Simulation summary

## orthorhombic Nb2MoReSe8 (space group Pmm2, no. 25), molybdenum-site iron (Fe(Mo)), 1 out of 4
rVV10 results
DOS near EF (about ±0.4 eV): 0.529 states/eV per atom
spin polarization near the Fermi level: -3.08 %
net spin magnetic moment per cell: 1.658 Bohr magnetons
largest atomic spin magnetic moment: 1.666 Bohr magnetons

## monoclinic La5P4S (space group C2/m, no. 12), phosphorus-site boron (B(P)) (site 1 of 2), 1 out of 12
DFT (LDA) results
DOS near EF (about ±0.4 eV): 0.305 states/eV per atom